intermediate of the gas-phase silylation Rh(C2H4)2(acac) + Si2H6 → Rh(C2H4)2(SiH3) + SiH3OC(CH3)(CHC(CH3)(O)), singlet, whose only reacting bonds are the old Rh-O and the new Rh-Si; acac: acetylacetonate by ωB97X-D3(BJ) → Rh-O distance (bond that the reaction breaks) 2.05 Å, Rh-O Mayer bond order (bond that the reaction breaks) 0.82, Si-Si distance (bond that the reaction breaks) 2.95 Å, Si-Si Mayer bond order (bond that the reaction breaks) 0.15, Rh-Si distance (bond that the reaction forms) 2.32 Å, Rh-Si Mayer bond order (bond that the reaction forms) 0.91
gas-phase silylation Rh(C2H4)2(acac) + Si2H6 → Rh(C2H4)2(SiH3) + SiH3OC(CH3)(CHC(CH3)(O)), acac: acetylacetonate by ωB97X-D3(BJ) → Rh-O distance (reacting bond in the first reactant) 2.05 Å, Rh-O Mayer bond order (reacting bond in the first reactant) 0.72, Hirshfeld charge on the Rh in the first reactant 0.36 e, Si-Si distance (reacting bond in the second reactant) 2.33 Å, Si-Si Mayer bond order (reacting bond in the second reactant) 0.95, Hirshfeld charge on the Si at the reaction site in the second reactant 0.2 e